Computed values

crystal & space group & case & theory & result \\
\hline
LaIr2B2N & I4/mmm & +1.6% uniaxial strain along [001], other dimensions held & DFT-PBEsol & lowest optical-branch frequency at the BZ center (negative for an imaginary mode) 101.6 1/cm \\
Gd3 Na2 Rb1 S6 & C2/m & - & DFT-r2SCAN & lowest optical-branch frequency at the BZ center (negative for an imaginary mode) 75.30 1/cm \\
B2 Ca1 Hf1 O6 & R$\bar{3}$c & - & AM05 & effective mass of electrons 1.65 m_e \\
Co2 Ge2 Si1 & P$\bar{3}$m1 & - & BLYP & density of states within about 0.2 eV of the Fermi energy 0.603 states/eV per atom \\
Br4 Ra1 Sr1 & R$\bar{3}$m & +1% isotropic strain within the (0001) plane & M08-SO & calculated E$_{gap}$ 6.31 eV \\
Ca2 Ir1 & Fm$\bar{3}$m & - & PET-OMAD-S (machine-learned potential) & formation energy -0.13 eV/atom \\
Co1 Mn1 Se4 Zn2 & P$\bar{4}$2m & -0.75% uniaxial strain parallel to [001] & DFT-r2SCAN & net magnetic moment μ 1.00 μB per atom \\
Cd1 Pb1 Sn1 Te3 & P3m1 & - & DFT-r2SCAN & lowest optical-branch frequency at the BZ center (negative for an imaginary mode) 29.32 1/cm \\